{"compound": "Al5InGa2Sb4As4", "space_group": "P1", "method": "SCAN", "remark": "doubtful: it includes the strain energy of another functional's geometry", "heat of formation [eV/atom]": -0.15}
{"compound": "MgAl2Se4 (magnesium aluminum selenide)", "space_group": "R-3m", "system": "two-dimensional (2D) nanosheet, layer count 1", "method": "MACE-MPA-0+D3(BJ) (machine-learned potential)", "heat of formation [eV/atom]": -0.94}
{"compound": "ordered Ti5Ta0.5Nb0.5", "space_group": "C2/m", "method": "rVV10", "remark": "doubtful: it includes the strain energy of another functional's geometry", "heat of formation [eV/atom]": 0.08}
{"compound": "MgLa2HfO6 (magnesium lanthanum hafnium oxide)", "space_group": "R-3", "method": "vdW-DF-C09", "remark": "doubtful: it includes the strain energy of another functional's geometry", "heat of formation [eV/atom]": -3.65}
{"compound": "Zr-Ta-Co-Ni compound ZrTaCo2Ni2", "space_group": "Imm2", "method": "HSE06", "remark": "doubtful: it includes the strain energy of another functional's geometry", "heat of formation [eV/atom]": 0.05}
{"compound": "Ti-Rh-Ag compound Ti4RhAg", "space_group": "P4/mmm", "method": "SevenNet-0 (machine-learned potential)", "heat of formation [eV/atom]": -0.38}
{"compound": "HfZrS3Te", "space_group": "Pm", "system": "sheet, 1 layer", "method": "r2SCAN+D3(BJ)", "heat of formation [eV/atom]": -1.58}
{"compound": "Pt1 S1 Se3 Sn1", "space_group": "Cm", "method": "rev-vdW-DF2", "heat of formation [eV/atom]": -0.41}
{"compound": "LiLuS2 (lithium lutetium sulfide)", "space_group": "I41/amd", "method": "WC", "remark": "doubtful: it includes the strain energy of another functional's geometry", "heat of formation [eV/atom]": -1.88}
{"compound": "ordered Ba4Si0.5Ge0.5Br4", "space_group": "P-1", "method": "WC", "remark": "doubtful: it includes the strain energy of another functional's geometry", "heat of formation [eV/atom]": -1.85}
{"compound": "ordered RbPt2Se0.5S2.5", "space_group": "Cm", "method": "r²SCAN", "heat of formation [eV/atom]": -0.82}
{"compound": "ordered Ba0.5Sr0.5SnZnSb2", "space_group": "Cm", "method": "TM", "remark": "doubtful: it includes the strain energy of another functional's geometry", "heat of formation [eV/atom]": -0.43}
{"compound": "Br4 Cl2 Rb2 Ti1", "space_group": "I4/mmm", "method": "r²SCAN", "heat of formation [eV/atom]": -1.93}
{"compound": "CaThI6", "space_group": "C2/m", "system": "sheet, 1 layer", "method": "r²SCAN", "remark": "doubtful: it includes the strain energy of another functional's geometry", "heat of formation [eV/atom]": -1.72}
{"compound": "SrNb2O6 (strontium niobium oxide)", "space_group": "C2/m", "method": "LAK", "remark": "doubtful: it includes the strain energy of another functional's geometry", "heat of formation [eV/atom]": -3.24}
{"compound": "ordered Hg0.8Zn0.2Se0.8Te0.2", "space_group": "Imm2", "method": "r²SCAN", "heat of formation [eV/atom]": -0.31}
{"compound": "Y3CBi", "space_group": "P4/mbm", "method": "r²SCAN", "heat of formation [eV/atom]": -0.74}
{"compound": "Hf-Ir-Ga compound HfIrGa5", "space_group": "P4/mmm", "method": "PBEsol", "heat of formation [eV/atom]": -0.43}
{"compound": "O4 Si1 Ti1", "space_group": "P-421m", "method": "HSE06", "heat of formation [eV/atom]": -2.90}
{"compound": "ScInO3 (scandium indium oxide)", "space_group": "R-3", "method": "r²SCAN", "heat of formation [eV/atom]": -2.76}
{"compound": "Zr2CoGe (zirconium cobalt germanide)", "space_group": "Pmc21", "method": "PET-OMat-S (machine-learned potential)", "heat of formation [eV/atom]": -0.62}
{"compound": "Ag8AlGa5", "space_group": "Pm", "method": "HSE06", "heat of formation [eV/atom]": -0.01}
{"compound": "VTa2NbC4 (vanadium tantalum niobium carbide)", "space_group": "R3m", "method": "HSE06", "remark": "doubtful: it includes the strain energy of another functional's geometry", "heat of formation [eV/atom]": -0.65}
{"compound": "Zr-Au-Zn compound ZrAuZn2", "space_group": "Fm-3m", "method": "PBEsol", "heat of formation [eV/atom]": -0.34}
{"compound": "LiCuAg2Cl4 (lithium copper silver chloride)", "space_group": "I-42m", "method": "SOGGA", "heat of formation [eV/atom]": -0.72}
{"compound": "In1 Lu1 Se1 Te1", "space_group": "Cm", "method": "r²SCAN", "heat of formation [eV/atom]": -1.24}
{"compound": "ordered BaCu2Te0.75Se1.25", "space_group": "Pm", "method": "PBEsol", "heat of formation [eV/atom]": -0.81}
{"compound": "In3 P2 Sb1", "space_group": "Cmc21", "method": "PET-OMAD-S (machine-learned potential)", "heat of formation [eV/atom]": -0.13}
{"compound": "Mg-Ag-Sn compound MgAg8Sn2", "space_group": "C2/m", "method": "SevenNet-l3i5 (machine-learned potential)", "heat of formation [eV/atom]": -0.07}
{"compound": "Pd-Au compound Pd7Au5", "space_group": "C2/m", "method": "GAM", "remark": "doubtful: it includes the strain energy of another functional's geometry", "heat of formation [eV/atom]": -0.04}
{"compound": "AgCuTl2Cl6 (silver copper thallium chloride)", "space_group": "I4/mmm", "method": "r2SCAN+SOC", "remark": "doubtful: it includes the strain energy of another functional's geometry", "heat of formation [eV/atom]": -0.86}
{"compound": "Br2 I2 Ra1", "space_group": "P1", "method": "r²SCAN", "heat of formation [eV/atom]": -1.53}